Task: estimate the r2SCAN+U result for Ni3Fe2CrO7F [Imma].
Answer: V/N 11 Å^3/atom

Task: estimate the r2SCAN result for Zr2SiO6 [P-1].
Answer: V/N 10 Å^3/atom

Task: estimate the r2SCAN result for Ba3H4 [P63/mcm].
Answer: V/N 23 Å^3/atom

Task: estimate the r2SCAN+rVV10 result for LaGaBr6 [P2/c] (treated as non-magnetic).
Answer: V/N 34 Å^3/atom